r2SCAN run on TiIr7 (Fm-3m), +1% biaxial strain in the (001) plane finished: density of states N(E) averaged over approximately E_F ± 0.2 eV = 0.593 states/eV per atom, strain energy per atom = 5.346 meV atom⁻¹, mean in-plane normal stress in the tension-positive convention = 5.893 GPa